DFT results

[DFT (r2SCAN)] Li4Nd3Ge4 (space group Immm, orthorhombic): ρ × λ (worst axis) = 55.7 ×10⁻¹⁶ Ω m²